Calculated properties

Within r2SCAN, Al6NiRu5 in Immm is found to have a C11 of 372 GPa, a C12 of 152 GPa, a C13 of 110 GPa, a C22 of 324 GPa, a C23 of 159 GPa and a C33 of 366 GPa.
Within r2SCAN, Au2Zn3 in Fdd2 is found to have a density of states at the Fermi energy including spin-orbit interaction of 0.23 per eV per atom.